r2SCAN+rVV10 predicts that the reaction Cl* + H* → HCl(g) (recombinative desorption) at the two atoms of one dimer (Si-Cl and Si-H) on otherwise H-covered Si(001)-2×1, calculated in a cell of four dimers (cell cross-section 1.18 nm² parallel to the surface) (remark: this method missed its lab check on barriers; no saddle was found) has an activation barrier of 3.07 eV.